Computed values

crystal & case & functional & remark & result \\
\hline
H abstraction from NH$_3$* forming NH$_2$* and H* on Mo(110) functionalized with 1.7 acac per nm² & 1.75 nm² cell, acac: acetylacetonate & harmonic transition-state theory on rev-vdW-DF2 & this method missed its lab check on clean surfaces' barriers; the search may have missed a lower arrangement of the layer; any barrier to entering the layer is left out & common logarithm of the reaction probability per surface collision from the gas phase at 300 °C, layer blocking not included -0.6 \\
the reaction SiH2I2* → SiH2I* + I* on Si-terminated TaSi2(10-12) precovered with 7.9 CH3 per nm² & 1.53 nm² cell & harmonic transition-state theory on optB88-vdW//rev-vdW-DF2 & the same calculation in rev-vdW-DF2 missed its lab check on clean surfaces' barriers; the layer has a lower arrangement that the search missed; the surface itself rearranges; a lower path, on which other bonds change too, may exist; the barrier may be too low, as DFT didn't follow the whole path & common logarithm of the reaction probability per surface collision from the gas phase at 300 °C, layer blocking not included -17.8 \\
decomposition of surface-bound IrF$_6$ to surface-bound IrF$_5$ and F on Ir(211) with 7.3 coadsorbed NH per nm² & cell cross-section 1.09 nm^2 & harmonic transition-state theory on RPBE//rev-vdW-DF2 & the layer rearranges into a higher form than its reference, and a lower one may exist; may be too fast, as any rise to the separated fragments isn't counted & common logarithm of the reaction probability per surface collision from the gas phase at 300 °C, layer blocking not included 0.0 \\
the reaction SiH3CH3* → SiH2CH3* + H* on Si-terminated NbSi2(10-12) precovered with 7.8 CH3O per nm² & 1.53 nm² cell & harmonic transition-state theory on rev-vdW-DF2 & this method missed its lab check on clean surfaces' barriers; the surface itself rearranges; the layer rearranges into a higher form than its reference, and a lower one may exist; the barrier may be far too high, as the top wasn't joined to the reactant; no saddle, as the path falls straight to the products & common logarithm of the reaction probability per surface collision from the gas phase at 300 °C, layer blocking not included -12.4 \\
reaction Si2H6* → 2 SiH3* on Ni/Si-terminated NiSi(111) precovered with 1.9 Me-amd per nm² & 1.54 nm² cell, Me-amd: N,N'-dimethylacetamidinate & harmonic transition-state theory on optB88-vdW//rev-vdW-DF2 & the same calculation in rev-vdW-DF2 missed its lab check on clean surfaces' barriers; the search may have missed a lower arrangement of the layer; the barrier may be far too high, as the top wasn't joined to the reactant; getting through the layer probably has a higher barrier; no saddle, as the path falls straight to the products & common logarithm of the reaction probability per surface collision from the gas phase at 300 °C, layer blocking not included -5.7 \\
reaction Cu(hfac)(cod)* → Cu(hfac)* + cod* on Al-terminated θ-CuAl2(001) precovered with 21.9 Cu per nm² & 1.83 nm² cell, cod: 1,5-cyclooctadiene, hfac: hexafluoroacetylacetonate & harmonic transition-state theory on rev-vdW-DF2 & this method missed its lab check on clean surfaces' barriers; the barrier may be far too high, as the path may not begin at the reactant's lowest pose; counts from the reactant's rearranged layer; the top may be too high, as its layer is in a higher form than the reactant's; the layer is metastable; only an estimate, as no saddle converged; may be too fast, as any rise to the separated fragments isn't counted & base-10 logarithm of the reactive sticking coefficient at 300 °C 0.0 \\
reaction Sc(MeCp)3* → Sc(cyclo[C(CH2)CHCHCHCH])(MeCp)2* + H* on Al/Sc-terminated Al3Sc(111) precovered with 2.5 CH3CH(CH2)CH3 per nm² & cell cross-section 2.03 nm^2 & harmonic transition-state theory on RPBE//rev-vdW-DF2 & the surface itself rearranges; the layer rearranges into a higher form than its reference, and a lower one may exist; any barrier to entering the layer is left out; may be too fast, as any rise to the separated fragments isn't counted & common logarithm of the reaction probability per surface collision from the gas phase at 300 °C, layer blocking not included -27.7 \\
the reaction CH3CH(CH3)OH* → CH3C(CH3)OH* + H* on Ru(0001) precovered with 2.9 tmm per nm² & 1.02 nm² cell, tmm: trimethylenemethane & harmonic transition-state theory on RPBE//rev-vdW-DF2 & may be too fast, as any rise to the separated fragments isn't counted & common logarithm of the reaction probability per surface collision from the gas phase at 300 °C, layer blocking not included -31.7 \\
the reaction CH3OH* → CH3O* + H* on Rh(111) precovered with 2.5 Me-amd per nm² & 1.57 nm² cell, Me-amd: N,N'-dimethylacetamidinate & harmonic transition-state theory on RPBE//rev-vdW-DF2 & any barrier to entering the layer is left out & common logarithm of the reaction probability per surface collision from the gas phase at 300 °C, layer blocking not included -12.8 \\
SiH$_3$N(CH$_3$)$_2$* → SiH$_2$N(CH$_3$)$_2$* + H* on Si-terminated C54-TiSi$_2$(111) with preadsorbed N(CH$_3$)$_2$ at 3.7 nm⁻² & cell cross-section 1.36 nm^2 & harmonic transition-state theory on rev-vdW-DF2 & this method missed its lab check on clean surfaces' barriers; the layer rearranges into a higher form than its reference, and a lower one may exist; any barrier to entering the layer is left out; may be too fast, as any rise to the separated fragments isn't counted & common logarithm of the reaction probability per surface collision from the gas phase at 300 °C, layer blocking not included -6.9 \\
reaction Ni(CH2CHCH2)(Cp)* → Ni(Cp)* + CH2CHCH2* on Si-terminated NiSi2(111) precovered with 5.2 I per nm² & cell cross-section 1.15 nm^2 & harmonic transition-state theory on RPBE//rev-vdW-DF2 & any barrier to entering the layer is left out; may be too fast, as any rise to the separated fragments isn't counted & common logarithm of the reaction probability per surface collision from the gas phase at 300 °C, layer blocking not included -14.9 \\
the reaction Al(C2H5)3* → Al(C2H5)2* + C2H5* on Al-terminated RuAl(100) precovered with 11.2 F per nm² & 1.07 nm² cell & harmonic transition-state theory on RPBE//rev-vdW-DF2 & the layer rearranges into a higher form than its reference, and a lower one may exist; any barrier to entering the layer is left out; may be too fast, as any rise to the separated fragments isn't counted & common logarithm of the reaction probability per surface collision from the gas phase at 300 °C, layer blocking not included -6.3 \\
reaction SiH3CH3* → CH3* + SiH3* on Si-terminated PtSi(011) (axes b < a < c) precovered with 6.3 Cl per nm² & cell cross-section 1.58 nm^2 & harmonic transition-state theory on RPBE//rev-vdW-DF2 & only an estimate, as no saddle converged & common logarithm of the reaction probability per surface collision from the gas phase at 300 °C, layer blocking not included -33.0 \\
elementary reaction Si$_3$H$_8$* → SiH$_3$SiH$_2$SiH$_2$* + H* on Si-terminated WSi$_2$(112) (tetragonal phase) at a preadsorbed Si coverage of 14.5 nm⁻² & cell cross-section 1.24 nm^2 & harmonic transition-state theory on r2SCAN+rVV10//rev-vdW-DF2 & the same calculation in rev-vdW-DF2 missed its lab check on clean surfaces' barriers; the barrier may be far too high, as the path may not begin at the reactant's lowest pose; the search may have missed a lower arrangement of the layer & base-10 logarithm of the reactive sticking coefficient at 300 °C -3.5 \\
SiHCl$_3$(a) → SiCl$_3$(a) + H(a) on Si-terminated t-MoSi$_2$(112) predosed to a coverage of 14.5 F atoms/nm² & cell cross-section 1.24 nm^2 & harmonic transition-state theory on rev-vdW-DF2 & this method missed its lab check on clean surfaces' barriers; the layer has a lower arrangement that the search missed; the surface itself rearranges; the layer rearranges into a higher form than its reference, and a lower one may exist; may include a further rebuilding of the surface; may be too fast, as any rise to the separated fragments isn't counted & common logarithm of the reaction probability per surface collision from the gas phase at 300 °C, layer blocking not included -14.8 \\
Si$_2$H$_6$(ad) → SiH$_3$SiH$_2$(ad) + H(ad) on RuSi(110) (CsCl prototype, Ru/Si-terminated) with TMM precoverage 2.1 nm⁻² & 0.97 nm² cell, tmm: trimethylenemethane & harmonic transition-state theory on RPBE//rev-vdW-DF2 & - & common logarithm of the reaction probability per surface collision from the gas phase at 300 °C, layer blocking not included 0.0 \\
surface step Ni(CH$_2$CHCH$_2$)$_2$* → Ni(CH$_2$CHCH$_2$)(CH$_2$CCH$_2$)* + H* on the Ni termination of δ-Ni$_2$Si(100) (cell axes b < a < c) covered beforehand with 2.9 CH$_2$CHCH$_2$ per nm² & cell cross-section 1.05 nm^2 & harmonic transition-state theory on RPBE//rev-vdW-DF2 & the layer rearranges into a higher form than its reference, and a lower one may exist; may be too fast, as any rise to the separated fragments isn't counted & common logarithm of the reaction probability per surface collision from the gas phase at 300 °C, layer blocking not included -27.6 \\
the reaction Co(iPr-dad)2* → Co(CH3CH(CH3)NCHCNCH(CH3)CH3)(iPr-dad)* + H* on Co/Si-terminated CoSi(100) precovered with 5.1 Cl per nm² & 1.56 nm² cell, iPr-dad: 1,4-diisopropyl-1,4-diazabutadiene & harmonic transition-state theory on r2SCAN+rVV10//rev-vdW-DF2 & the same calculation in rev-vdW-DF2 missed its lab check on clean surfaces' barriers; the barrier may be far too high, as the path may not begin at the reactant's lowest pose; the energy of spin polarization is rev-vdW-DF2's; any barrier to entering the layer is left out; the slab's lower magnetic state isn't used; may be too fast, as any rise to the separated fragments isn't counted & common logarithm of the reaction probability per surface collision from the gas phase at 300 °C, layer blocking not included -1.1 \\
adsorbed Al(C$_2$H$_5$)$_3$ splitting into adsorbed Al(C$_2$H$_5$)$_2$ and adsorbed C$_2$H$_5$ on the Al-terminated (110) facet of Al$_3$Ta, precovered with 2.9 N(CH$_3$)$_2$ nm⁻² & cell cross-section 1.4 nm^2 & harmonic transition-state theory on rev-vdW-DF2 & this method missed its lab check on clean surfaces' barriers; the layer rearranges into a higher form than its reference, and a lower one may exist; any barrier to entering the layer is left out; may be too fast, as any rise to the separated fragments isn't counted & common logarithm of the reaction probability per surface collision from the gas phase at 300 °C, layer blocking not included -3.2 \\
the reaction Ni(iPr-amd)2* → Ni(iPr-amd)* + iPr-amd* on Al/Ni-terminated NiAl(110) precovered with 21.9 Ni per nm² & 1.64 nm² cell, iPr-amd: N,N'-diisopropylacetamidinate & harmonic transition-state theory on r2SCAN+rVV10//rev-vdW-DF2 & the same calculation in rev-vdW-DF2 missed its lab check on clean surfaces' barriers; the barrier may be far too high, as the path may not begin at the reactant's lowest pose; the surface itself rearranges; may include the slab's own magnetism; the program warned about an electronic state; may be too fast, as any rise to the separated fragments isn't counted & base-10 logarithm of the reactive sticking coefficient at 300 °C 0.0 \\
H loss from adsorbed AlH(CH$_3$)$_2$ to give Al(CH$_3$)$_2$* and H* on the Al/Ir termination of IrAl(110) after preadsorption of 7.8 CH$_3$/nm² & cell cross-section 1.02 nm^2 & harmonic transition-state theory on rev-vdW-DF2 & this method missed its lab check on clean surfaces' barriers; the surface itself rearranges; the layer rearranges into a higher form than its reference, and a lower one may exist; any barrier to entering the layer is left out & common logarithm of the reaction probability per surface collision from the gas phase at 300 °C, layer blocking not included -9.6 \\
MoF$_6$* ⟶ MoF$_5$* + F* on a 14.8 nm⁻² F-precovered, Si-terminated Mo$_3$Si(110) surface & cell cross-section 1.35 nm^2 & harmonic transition-state theory on optB88-vdW//rev-vdW-DF2 & the same calculation in rev-vdW-DF2 missed its lab check on clean surfaces' barriers; the layer has a lower arrangement that the search missed; the saddle has no imaginary mode on a rigid slab; the surface itself rearranges; the layer rearranges into a higher form than its reference, and a lower one may exist; may include a further rebuilding of the surface; any barrier to entering the layer is left out & common logarithm of the reaction probability per surface collision from the gas phase at 300 °C, layer blocking not included -0.9 \\